DFT results

With r²SCAN, we obtain for Li22PdTe12 (P-4m2) a modulus of rigidity of 18 GPa and an elastic modulus (E) of 45 GPa.

Calculations on SiS2 (P4_2/nmc) with r²SCAN yield a modulus of rigidity of 18 GPa and an elastic modulus (E) of 45 GPa.

With r2SCAN+U, we obtain for GdCuO3 (R-3c) a modulus of rigidity of 75 GPa and an elastic modulus (E) of 198 GPa.

With r²SCAN, we obtain for Ti2Pb (P6_3/mmc) a modulus of rigidity of 54 GPa and an elastic modulus (E) of 139 GPa.